According to r2SCAN+rVV10, a suspended 6-cation-layer-thick TiO$_{2}$ membrane cut parallel to the (112) plane of anatase (I41/amd) (uncapped, biaxial strain: -2%) (remark: not checked against measurements) has a surface energy (mean of both faces, relative to the equally strained crystal) of 1.3 J/m^2 and a magnitude of the vacuum potential step across the slab of 0.00 eV.

At the r2SCAN on r2SCAN+rVV10 geometries level, an unsupported 8-cation-layer ZrO$_{2}$ (112) slab cleaved from the tetragonal P42/nmc phase (clean slab, indexed to a 3.6 × 3.6 × 5.2 Å bulk cell) (remark: not checked against measurements; it may have no barrier to the lower form; only metastable) shows a surface energy (mean of both faces) of 1.7 J/m^2, an excess energy over the monoclinic bulk crystal (space group P21/c) of 573.8 meV per cation and a magnitude of the vacuum potential step across the slab of 0.03 eV.

According to PBEsol on r2SCAN+rVV10 geometries, a freestanding corundum-type Ga$_{2}$O$_{3}$ (α phase, R$\bar{3}$c) nanosheet with (11$\bar{2}$0) faces and a thickness of 3 cation layers (clean slab, indexed to a 5.0 × 5.0 × 13.4 Å bulk cell) (remark: not checked against measurements; it may have no barrier to the lower form; only metastable) has a surface energy (mean of both faces) of 1.5 J/m^2, an energy relative to the bulk β (C2/m) phase of 631.8 meV per cation and a magnitude of the vacuum potential step across the slab of 0.00 eV.

According to RPBE//rev-vdW-DF2, a (001)-oriented orthorhombic RhSi surface (space group No. 62) (outer planes as cut: Rh/Rh/Si/Si at depths of 0.0/0.6/1.5/2.3 Å, axes: 5.6 × 3.1 × 6.4 Å) (remark: not checked against measurements) has a surface energy (at mid-range chemical potentials) of 2.4 J/m^2.

According to PBEsol on r2SCAN+rVV10 geometries, an unsupported 6-cation-layer HfO$_{2}$ (001) slab cleaved from the monoclinic P21/c phase (after adsorption of 1 H$_{2}$O per 26 Å² on each of the two surfaces) (remark: the same calculation in r2SCAN+rVV10 missed its lab check) has a surface energy (mean of both faces, relative to the crystal and free H2O at 0 K) of 0.4 J/m^2 and a total-energy change on adsorption per H$_{2}$O added to the pristine slab (negative if stabilizing) of -2.097 eV.

According to rev-vdW-DF2, the (112) surface of WSi2 (space group I4/mmm) (outer planes as cut: Si/W/Si/Si at depths of 0.0/0.7/1.3/2.0 Å, axes: 3.2 × 3.2 × 7.9 Å) (remark: not checked against measurements) has a surface energy of 2.6 J/m^2.

At the rev-vdW-DF2 level, a (01$\bar{1}$1)-oriented trigonal Al$_{3}$Ni$_{2}$ surface (space group No. 164) (outer planes as cut: Al/Ni/Al/Al at depths of 0.0/0.5/0.9/1.9 Å, axes: 4.0 × 4.0 × 4.9 Å) (remark: not checked against measurements) shows a surface energy (at mid-range chemical potentials) of 2.2 J/m^2, a surface energy (Al-poor limit) of 2.3 J/m^2 and a surface energy (Al-rich limit) of 2.1 J/m^2.

According to optB88-vdW//rev-vdW-DF2, the (10-12) surface of WAl5 (space group P6322) (outer planes as cut: Al2/Al2/AlW/Al2 at depths of 0.0/0.5/1.0/1.5 Å) (remark: not checked against measurements) has a surface energy (at mid-range chemical potentials) of 1.6 J/m^2.